Computed values

formula; system; theory; remark; result
the aqueous oxidation of the Si-Si bond of Si(OH)3-SiH2OH (a cluster model of silicon) by HO2⁻; 3 further explicit waters, etchant at 1 mol/L, multistep oxidation; r2SCAN-D4/SMD//B3LYP-D4; "this method missed its lab check; no saddle was found, so a constrained structure stands in for it"; Gibbs free energy change at 25 °C from the separated reactants to transition state 1 (Si-O bond-forming step) 3.5 kJ mol⁻¹
aqueous Si–O scission in a Si(OH)₂F-OSi(OH)₃ cluster used to model SiO₂ (H2O as the attacking species, F⁻ as the assisting anion); explicit solvation by 3 further H2O, 1 mol dm⁻³ etchant, by an associative mechanism; ωB97M-V/SMD//B3LYP-D4; "this method missed its lab check; in ωB97M-V/SMD it lies below a neighboring minimum, so is no barrier from that side"; Gibbs free energy change at 25 °C from the separated reactants to transition state 1 (Si-O bond-forming step) 13.6 kJ mol⁻¹
the aqueous cleavage of the Ge-H bond of GeH(GeH3)F-H (a cluster model of germanium) by HF; 3 further explicit waters, etchant at 1 mol/L, associative path; r2SCAN-D4/SMD//B3LYP-D4; "this method missed its lab check; in ωB97M-V/SMD it lies below a neighboring minimum, so is no barrier from that side"; ΔG_TS1 vs. isolated reactants (Ge–F bond making plus 2 H transfers, T = 25 °C) 33.0 kJ mol⁻¹
reaction Ge(GeH₃)F₂-GeH₃ + HF₂⁻ (Ge-Ge cleavage, aqueous, Ge cluster model); explicit solvation by 3 further H2O, 1 mol dm⁻³ etchant, by an associative mechanism; PBE0-D3(BJ)/SMD//B3LYP-D4; "this method missed its lab check; no saddle was found, so a constrained structure stands in for it"; first transition-state free energy with respect to infinitely separated reactants (germanium–fluorine bond formation and hydrogen transfer, 25 °C) 40.1 kJ mol⁻¹
HF-assisted hydrolysis of the Si–Cl bond in SiH₃-Cl in aqueous solution; explicit solvation by 3 further H2O, 1 mol dm⁻³ etchant, by an associative mechanism; LC-ωPBE-D3(BJ)/SMD//B3LYP-D4; "this method missed its lab check; no saddle was found, so a constrained structure stands in for it"; Gibbs free energy change at 25 °C from the separated reactants to transition state 1 (Si-O bond-forming step) 27.5 kJ mol⁻¹
F⁻ attack on BF₂–OSi(OH)₃ with B–O bond rupture in water (molecular model of borosilicate glass); explicit solvation by 3 further H2O, 1 mol dm⁻³ etchant, by an associative mechanism; r2SCAN-D4/SMD//B3LYP-D4; "this method missed its lab check; no saddle was found, so a constrained structure stands in for it; in ωB97M-V/SMD it lies below a neighboring minimum, so is no barrier from that side"; Gibbs free energy change at 25 °C from the separated reactants to transition state 1 (B-O bond-forming step) 1.2 kJ mol⁻¹
Ge–H cleavage of Ge(GeH₃)₂F-H by HF₂⁻ (germanium cluster model, aqueous); explicit solvation by 3 further H2O, 1 mol dm⁻³ etchant, by an associative mechanism; PBE0-D3(BJ)/SMD//B3LYP-D4; "this method missed its lab check; no saddle was found, so a constrained structure stands in for it"; Gibbs free energy change at 25 °C from the separated reactants to transition state 1 (Ge-F bond-forming step) 38.0 kJ mol⁻¹
Ge-N scission by HF₂⁻ at an oxidized Ge nitride surface (aqueous, cluster model Ge(OH)₃-NHGe(OH)₃); explicit solvation by 3 further H2O, 1 mol dm⁻³ etchant, by an associative mechanism; ωB97M-V/C-PCM//B3LYP-D4; "this method missed its lab check; in ωB97M-V/SMD it lies below a neighboring minimum, so is no barrier from that side"; Gibbs free energy change at 25 °C from the separated reactants to transition state 1 (Ge-F bond-forming step) 13.3 kJ mol⁻¹
HCl-induced splitting of GeF₃-OGe(OH)₃ (GeO₂ model cluster) at its Ge–O bond under aqueous conditions; 3 extra explicit H2O, [preassociated etchant] = 1 M, associative mechanism; LC-ωPBE-D3(BJ)/SMD//B3LYP-D4; "this method missed its lab check; no saddle was found, so a constrained structure stands in for it"; Gibbs free energy change at 25 °C from the separated reactants to transition state 1 (Ge-O bond-forming step) 14.7 kJ mol⁻¹
the aqueous cleavage of the Si-H bond of Si(OSiH3)(SiH3)2-H (a cluster model of silicon's native oxide) by F⁻; 3 further explicit waters, etchant at 1 mol/L, associative path; DLPNO-CCSD(T)/CBS//B3LYP-D4 plus ωB97M-V/SMD solvation; "this method missed its lab check; no saddle was found, so a constrained structure stands in for it"; Gibbs free energy change at 25 °C from the separated reactants to transition state 1 (Si-F bond-forming step) 53.0 kJ mol⁻¹
the aqueous cleavage of the Si-N bond of Si(NH2)3-NHSiF3 (a cluster model of silicon nitride) by acid hydrolysis with H3O⁺; 3 further explicit waters, etchant at 1 mol/L, associative path; ωB97M-V/SMD//B3LYP-D4; "this method missed its lab check; the vibrations don't confirm a saddle"; Gibbs free energy change at 25 °C from the separated reactants to transition state 1 (Si-O bond-forming step) 4.6 kJ mol⁻¹
the aqueous oxidation of the Ge-Si bond of GeH(SiH3)F-SiH3 (a cluster model of SiGe) by HO2⁻; 3 further explicit waters, etchant at 1 mol/L, multistep oxidation; LC-ωPBE-D3(BJ)/SMD//B3LYP-D4; "this method missed its lab check; no saddle was found, so a constrained structure stands in for it"; Gibbs free energy change at 25 °C from the separated reactants to transition state 1 (Ge-O bond-forming step) 25.5 kJ mol⁻¹
the aqueous cleavage of the Si-C bond of Si(OH)2F-CH2SiH3 (a cluster model of SiC or SiCO) by water; 3 further explicit waters, in pure water, associative path; ωB97M-V/C-PCM//B3LYP-D4; "this method missed its lab check; in ωB97M-V/SMD it lies below a neighboring minimum, so is no barrier from that side"; ΔG_TS1 vs. isolated reactants (Si–O bond making plus 3 H transfers, T = 25 °C) 89.0 kJ mol⁻¹
the aqueous cleavage of the Si-Cl bond of SiH3-Cl by water; 3 further explicit waters, in pure water, associative path; PBE0-D3(BJ)/SMD//B3LYP-D4; "this method missed its lab check; no saddle was found, so a constrained structure stands in for it"; Gibbs free energy change at 25 °C from the separated reactants to transition state 1 (Si-O bond-forming step) 20.3 kJ mol⁻¹
HF-induced splitting of GeF₃-OGe(OH)₃ (GeO₂ model cluster) at its Ge–O bond under aqueous conditions; explicit solvation by 3 further H2O, 1 mol dm⁻³ etchant, by an associative mechanism; r2SCAN-D4/SMD//B3LYP-D4; "this method missed its lab check; no saddle was found, so a constrained structure stands in for it; in ωB97M-V/SMD it lies below a neighboring minimum, so is no barrier from that side"; first transition-state free energy with respect to infinitely separated reactants (germanium–fluorine bond formation and hydrogen transfer, 25 °C) 10.4 kJ mol⁻¹
the aqueous oxidation of the Ge-Si bond of Ge(SiH3)F2-SiH3 (a cluster model of SiGe) by HO2⁻; 3 further explicit waters, etchant at 1 mol/L, multistep oxidation; ωB97M-V/C-PCM//B3LYP-D4; "this method missed its lab check; no saddle was found, so a constrained structure stands in for it"; Gibbs free energy change at 25 °C from the separated reactants to transition state 1 (Ge-O bond-forming step) 16.2 kJ mol⁻¹